When P63/mmc Zn(0001) on Im-3m W(100), fit 3 is calculated with r2SCAN+rVV10, the ideal work of separation is 3.65 J/m^2, the d_min (film–substrate) is 2.60 Å and the Φ(Zn) − Φ(W) is -0.150 eV.
We ran r2SCAN+rVV10 on Te(10-10)/ZnGeAs2(100) and found that its ideal work of separation is 0.625 J/m^2, its d_min (film–substrate) is 2.58 Å and its interface dipole is -0.0264 eV.
When IrRu on amorphous ZrO2 is calculated with r²SCAN (remark: a learned potential made the glass), the electrode work function (WF) after interface cleavage is 4.70 eV and the work of separation W_sep without relaxation is 2.23 J/m^2.
When Al0.75Ga0.25As0.25Sb0.75/GaSb on GaSb(001) is calculated with HSE06 + SOC, the conduction band lineup (GaSb measured from Al0.75Ga0.25As0.25Sb0.75) is -0.319 eV, the valence band lineup (Al0.75Ga0.25As0.25Sb0.75 measured from GaSb) is -0.405 eV, the theoretical band gap Eg of Al0.75Ga0.25As0.25Sb0.75 is 1.31 eV and the theoretical band gap Eg of GaSb is 0.589 eV.
When Fddd TiSi2(001) on Pm-3m LaZn(111) is calculated with r2SCAN+rVV10, the ideal work of separation is 2.26 J/m^2, the d_min (film–substrate) is 2.41 Å and the Φ(TiSi2) − Φ(LaZn) is 0.499 eV.
We ran r2SCAN+rVV10 on HgCdTe2(001) [zincblende (100)]/CaHI(001) and found that its ideal work of separation is 0.190 J/m^2, its d_min (film–substrate) is 3.75 Å and its interface dipole is 0.0885 eV.
When YZn(100)/LiCoO2(10-14) is calculated with r2SCAN+rVV10 (remark: this method failed a lab check: work of separation), the ideal work of separation is 3.12 J/m^2.
We ran r2SCAN+rVV10 on Co2FeGa(100)/CuAl(001) and found that its ideal work of separation is 4.79 J/m^2, its d_min (film–substrate) is 2.34 Å and its Φ(Co2FeGa) − Φ(CuAl) is 0.231 eV.
When the interface between Sc3W and ZrO2 is calculated with r²SCAN (remark: a learned potential made the glass; this method failed a lab check: effective work function on HfO₂), the WF_eff is 3.60 eV.
We ran evGW0 on monoclinic gallium sesquioxide and found that its theoretical bandgap is 5.12 eV. Experiment gives it a band gap of 4.8 eV.
We ran r2SCAN+rVV10 on FePd(101)/Zr2Ni(110) and found that its ideal work of separation is 3.97 J/m^2, its d_min (film–substrate) is 2.80 Å and its Φ(FePd) − Φ(Zr2Ni) is 1.35 eV.
We ran r2SCAN+rVV10 on NbSe2(0001)/RuSb2(010), lattice match 3 and found that its d_min (film–substrate) is 2.71 Å and its interface dipole is 1.14 eV.
When Im-3m Ta(110) on I-4 BAsO4(100) is calculated with r2SCAN+rVV10 with HSE06 band edges (remark: this method failed a lab check: a barrier's change between two metals on one substrate), the ΦBn is 2.33 eV and the ΦBp is 4.42 eV.
When I4/mmm La2O2Te(101) on F-43m AlAs(110) is calculated with r2SCAN+rVV10 with HSE06 band edges, the valence band lineup (La2O2Te measured from AlAs) is 1.60 eV and the conduction band lineup (La2O2Te measured from AlAs) is 2.24 eV.
We ran r2SCAN+rVV10 on GaAs(110)/K2HgO2(001) and found that its ideal work of separation is 0.179 J/m^2, its d_min (film–substrate) is 3.43 Å and its interface dipole is 0.842 eV.
We ran HSE06 + SOC on the Ge/Si1−xGex (x = 0.6875) heterojunction, pseudomorphic on Si0.125Ge0.875(001) and found that its conduction band lineup (Si0.3125Ge0.6875 measured from Ge) is -0.127 eV, its valence band lineup (Ge measured from Si0.3125Ge0.6875) is 0.248 eV, its theoretical band gap Eg of Ge is 0.707 eV and its theoretical band gap Eg of Si0.3125Ge0.6875 is 0.827 eV.
When MgS(100) on Ba2ZrS4(001), lattice match 2 is calculated with r2SCAN+rVV10 with HSE06 band edges, the valence band lineup (MgS measured from Ba2ZrS4) is 0.207 eV and the conduction band lineup (MgS measured from Ba2ZrS4) is 2.68 eV.
We ran r2SCAN+rVV10 on P-3m1 SrMg2Sb2(10-11) on P63mc BeO(11-20) and found that its ideal work of separation is 0.348 J/m^2, its d_min (film–substrate) is 2.21 Å and its interface dipole is 0.502 eV.
When the TaGe2–Si(111) interface is calculated with r2SCAN with HSE06 band edges, the ΦBn is 0.537 eV and the ΦBp is 0.582 eV.
When monolayer WSe2 on Sc(0001) is calculated with r2SCAN+rVV10 (remark: the sheet didn't stay whole), the ideal work of separation (unrelaxed) is 2.00 J/m^2, the sheet-to-surface distance is 2.00 Å, the contact work function is 3.69 eV and the vacuum level shift on adding the 2D layer is 0.316 eV.
We ran HSE06 + SOC on the In0.3125Al0.625Ga0.0625As0.6875Sb0.3125/In0.375Al0.5625Ga0.0625As heterojunction, pseudomorphic on InP(110) and found that its conduction band lineup (In0.375Al0.5625Ga0.0625As measured from In0.3125Al0.625Ga0.0625As0.6875Sb0.3125) is -0.233 eV, its valence band lineup (In0.3125Al0.625Ga0.0625As0.6875Sb0.3125 measured from In0.375Al0.5625Ga0.0625As) is 0.320 eV, its theoretical band gap Eg of In0.3125Al0.625Ga0.0625As0.6875Sb0.3125 is 1.34 eV and its theoretical band gap Eg of In0.375Al0.5625Ga0.0625As is 1.43 eV.
When the Ru(0001)–Ta2O5(111) (B-type pentoxide type) interface is calculated with r2SCAN+rVV10, the separation between the metal and substrate slabs is 1.91 Å.
When GeSe(001)/Cu2ZnGeS4(001) is calculated with r2SCAN+rVV10, the ideal work of separation is 0.420 J/m^2, the d_min (film–substrate) is 2.39 Å and the interface dipole is -0.270 eV.
When Fm-3m Au(111) on Pnna BiTaO4(010) is calculated with r2SCAN+rVV10 with HSE06 band edges (remark: this method failed a lab check: a barrier's change between two metals on one substrate), the ΦBn is 2.63 eV and the ΦBp is 1.58 eV.
We ran r2SCAN+rVV10 on P63/mmc Ti(0001) on I-42m Ag2BaGeS4(100) and found that its d_min (film–substrate) is 2.31 Å and its interface dipole is 0.0343 eV.
When the MoSi2–InAlP2(001) interface is calculated with r²SCAN, the specific interface energy γi is 1.76 J/m^2.
We ran r2SCAN+rVV10 on TiTaC2 (R-3m) and found that its r2SCAN+rVV10 work of adhesion Wad with Ni(111) is 3.25 J/m^2, its Ni(111) interface energy σ_int from r2SCAN+rVV10 is 1.25 J/m^2 and its r2SCAN+rVV10 wetting ratio with Ni(111) is 0.66.
When Al2Hf5N3 (R-3m) is calculated with r²SCAN, the heat of formation is -1.31 eV per atom.
We ran r2SCAN+rVV10 on ThO2(110)/SrCN2(01-12) and found that its ideal work of separation is 1.60 J/m^2, its d_min (film–substrate) is 2.60 Å and its interface dipole is -0.937 eV.
We ran r2SCAN+rVV10 with HSE06 band edges on Pbcn Rh2O3(100) on P63mc ZnO(11-20) and found that its valence band lineup (Rh2O3 measured from ZnO) is 1.14 eV and its conduction band lineup (Rh2O3 measured from ZnO) is 1.18 eV.
We ran r2SCAN+rVV10 on Bi2Te2Se(0001)/K3As(0001) and found that its ideal work of separation is 0.463 J/m^2, its d_min (film–substrate) is 3.38 Å and its interface dipole is 2.17 eV.
We ran r2SCAN+rVV10 with HSE06 band edges on a vertical GeI2/In2Se3-oct heterostructure of monolayers (remark: this method failed a lab check: barrier for holes) and found that its valence band lineup (In2Se3-oct measured from GeI2) is -0.571 eV.